First-principles data

Ni$_{\mathrm{Ge}}$ in alpha-Ge (total spin moment of 1 μB in the -1 charge state and 2 μB in the -2 charge state) was studied in HISS (remark: the spin is unsure; this method missed its lab check), where its (1-/2-) level relative to the valence band maximum equals 0.40 eV and its (1-/2-) level's depth below the conduction band minimum equals 0.66 eV. In the lab, Ge (Fd-3m) shows a defect level above the valence band of 0.22 eV (for Ni, double acceptor, first ionization) and a defect level below the conduction band of 0.299 eV (for Ni, double acceptor, substitutional, -/2-, DLTS). Within LDA, bismuth-doped ZrO$_2$ in the polar Pca2_1 phase, Bi on 6.25% of cation sites with compensating V_O on 1.56% of O sites (unstressed, one Zr$_{30}$Bi$_2$O$_{63}$ special quasi-random structure, single-domain, long axis labelled 1, positive 3 along the polarization relative to the fluorite parent phase) (remark: not checked against measurements) is found to have a piezoelectric strain constant d$_{33}$ of -3.2 pm/V, a piezoelectric strain constant d$_{31}$ of -1.1 pm/V, a piezoelectric strain constant d$_{32}$ of -3.3 pm/V, a piezoelectric strain constant d$_{15}$ of -2.5 pm/V, a piezoelectric strain constant d$_{24}$ of 9.1 pm/V and an effective d33,f of a film clamped by its substrate, along c of -4.72 pm/V. Within binary-encounter-Bethe (BEB) theory on Hartree-Fock orbitals with an ωB97M-V threshold, gaseous Pt(CO) (name: carbonylplatinum) (remark: not checked against measurements; its ionization threshold is unsure; Hartree-Fock's electronic state may differ from DFT's) is found to have a rate coefficient for ionization by electron impact (Maxwell–Boltzmann distribution, k_BT_e = 2 eV) of 3.6e-16 m³/s, a rate coefficient for ionization by electron impact (Maxwell–Boltzmann distribution, k_BT_e = 3 eV) of 2.6e-15 m³/s, a rate coefficient for ionization by electron impact (Maxwell–Boltzmann distribution, k_BT_e = 5 eV) of 1.5e-14 m³/s and a rate coefficient for ionization by electron impact (Maxwell–Boltzmann distribution, k_BT_e = 10 eV) of 6.8e-14 m³/s. Within r2SCAN + Boltzmann transport, PdCd (P4/mmm) (remark: this method missed its lab check) is found to have a phonon-limited electrical resistivity along a at 295 K of 4.31 μΩ-cm, a ρ$_{ph}$ along the c axis at 295 K of 2.21 μΩ-cm and a direction-averaged phonon-limited resistivity at 295 K of 3.27 μΩ-cm. Al3Sc (Pm-3m) was studied in RPBE on rescaled r2SCAN geometries (remark: not checked against measurements), where its area-normalised bulk conductance in the ballistic limit ([10$\bar{1}$] direction, 300 K) equals 0.562 ×10¹⁵ S/m². Within r²SCAN, a Ga atom (neighbours O at 1.82, 1.83 and 1.89 Å; H at 1.63 Å; nearest metal Ga at 3.11 Å; 1.63 Å from the defect) at an O vacancy holding one H (charge +1; as H on metal; the missing O was bonded to 1 Ga and 3 Zn; nearest metals Ga at 1.8 Å, Zn at 1.9 Å, Zn at 2.9 Å, Zn at 3.1 Å and Ga at 3.3 Å) in a-InGaZnO$_4$ model prepared by cooling at 3 K/ps (remark: such values missed their lab check; a learned potential made the glass; includes a lasting rearrangement of the glass) is found to have a NQCC C_Q for Ga-71 of 13.9 MHz and a η (EFG) of 0.79. Within r2SCAN-D4//ωB97X-D3(BJ), an intermediate of the gas-phase ligand exchange HfCl4 + AlH3 → HfHCl3 + AlH2Cl (singlet, with both the old and the new bonds) (remark: not checked against measurements) is found to have a ΔH(298 K) relative to separated reactants of -105.0 kJ/mol. the gas-phase ion-pair formation e⁻ + TaOI → TaI⁺ + O⁻ + e⁻ was studied in ωB97M-V//ωB97X-D3(BJ) (remark: not checked against measurements; a ground state's spin is unsure), where its thermochemical threshold at 0 K equals 13.72 eV. A C atom (bonded to 3 H and O; one of 2 alike) of gaseous dimethoxydimethylsilane (SiMe2(OMe)2) (gas phase, single molecule) was studied in r2SCAN on r2SCAN+rVV10 geometries, where its Bader atomic charge q(C) in the electronic ground state equals 0.49 e and its atoms-in-molecules (AIM) charge on C with the core vacancy present and its charge counted equals -0.55 e. P$_{\mathrm{Hf}}$ in HfZrO$_4$ (P2$_1$, monoclinic) (ordered structure, atoms exchanged with the bulk elements) was studied in HSE06 (remark: a hybrid suits this metal reservoir poorly; not checked against measurements), where its defect formation energy with E$_F$ halfway between the VBM and CBM equals 6.54 eV, its lowest-formation-energy charge state at midgap equals 1 e, its defect formation energy at the valence band maximum (q = +1) equals 3.67 eV and its defect formation energy at the valence band maximum (q = -1) equals 10.40 eV. a single Cs adatom on freestanding graphene with a four-atom hole (one C and its three neighbours) passivated by one H per rim atom (6 rim atoms) (relaxed adsorbed position, 74 atoms per periodic cell of the sheet) was studied in r2SCAN+rVV10, where its vacuum level on the atom's side minus Fermi level equals 3.11 eV. The Au$_{\mathrm{Si}}$-Al$_{\mathrm{Si}}$ complex in Si-I (charge -1, spin 1/2, about Cs symmetry, nucleus: Si with 3 Si at 2.34 to 2.37 Å and 1 Al at 2.43 Å, 4.49 Å from the atom with the most spin, mean of 2 alike) was studied in r2SCAN on HSE06 geometries (remark: the isotropic part lacks core polarization), where its A$_{iso}$(²⁹Si) equals -18.1 MHz and its A$_{dip}$(²⁹Si) (A∥ = A$_{iso}$ + 2A_dip) equals -3.77 MHz.